DFT results

At the HSE06 + Boltzmann transport with a constant mean free path level, Hf2CuSi4 in #63 (r2SCAN structure, axes c < a < b) (remark: the same calculation in r2SCAN missed its lab check; so anisotropic that a polycrystal's value can lie far from the mean) shows an apparent carrier conc. n_Hall at 295 K (from magnitude of avg. R_H) of 1.01 ×10²² cm⁻³ and a Hall mobility μ_H at 295 K per nanometer of mean free path of 2.68 cm²/Vs.
According to LAK + Boltzmann transport with a constant mean free path, Ca3Pd2 in #148 (r2SCAN structure) (remark: the same calculation in r2SCAN missed its lab check) has an apparent carrier conc. n_Hall at 295 K (from magnitude of avg. R_H) of 19.6 ×10²² cm⁻³ and a Hall mobility μ_H at 295 K per nanometer of mean free path of 0.102 cm²/Vs.